{"formula": "CuTlO", "sg": "Cmcm, No. 63", "xc": "HSE06", "calculated minimum direct band gap [eV]": 1.28, "ρ_calc [g/cm3]": 7.65, "energy above the lowest-energy combination of other phases [meV/atom]": 54}